Calculated properties

Crystal, Symmetry, System, Theory, Remark, Result
indium(III) phosphide, F-43m, "isotropic in-plane tensile strain, (100) orientation, out-of-plane lattice spacing optimized", r²SCAN, -, mean in-plane true stress (at 0.8% biaxial strain) 0.73 GPa; mean in-plane true stress (at 2% biaxial strain) 1.75 GPa; mean in-plane true stress (at 4% biaxial strain) 3.28 GPa; mean in-plane true stress (at 6% biaxial strain) 4.64 GPa; mean in-plane true stress (at 8% biaxial strain) 5.83 GPa; mean in-plane true stress (at 10% biaxial strain) 6.88 GPa
"Hf-doped In2O3 (Ia-3, 6.25% of In sites substituted, 1.9×10²¹ cm⁻³)", -, "neutral dopant in a periodic supercell, site coordinated by 6 O, undoped r2SCAN lattice parameters, site symmetry 2, without SOC", LAK on r2SCAN geometries, "not checked against measurements; another form is close in energy, and other methods may prefer it", shift on doping of the lowest level into which the valence band edge splits -0.146 eV; spectral weight of the lowest level into which the valence band edge splits 35 %; shift on doping of the second-lowest level into which the valence band edge splits -0.062 eV; spectral weight of the second-lowest level into which the valence band edge splits 54 %
gaseous SiMe3(OCH2CF3), -, "name: trimethyl(2,2,2-trifluoroethoxy)silane", B2GP-PLYP-D3(BJ)//ωB97X-D3(BJ), not checked against measurements, vertical ionization energy 10.16 eV; adiabatic ionization energy 9.37 eV
pristine MgO(100), -, "etch step CHF3(g) → CHF2 (on 1 Mg and 1 O) + F (on 1 Mg) (CHF3 breaking its C-F bond), 1.41 nm² surface cell", transition-state theory on r2SCAN+rVV10, not checked against measurements, "log10 of the rate of crossing the barrier in s⁻¹ (from the gas at 1 Torr, per free site, 25 °C) -33.9; log10 of the rate of crossing the barrier in s⁻¹ (from the gas at 1 Torr, per free site, 250 °C) -18.5; log10 of the rate of crossing the barrier in s⁻¹ (from the gas at 1 Torr, per free site, 600 °C) -10.1; log10 of the rate constant of crossing the barrier in s⁻¹ (from the adsorbed state, 25 °C) -28.7; log10 of the rate constant of crossing the barrier in s⁻¹ (from the adsorbed state, 250 °C) -11.0; log10 of the rate constant of crossing the barrier in s⁻¹ (from the adsorbed state, 600 °C) -1.5"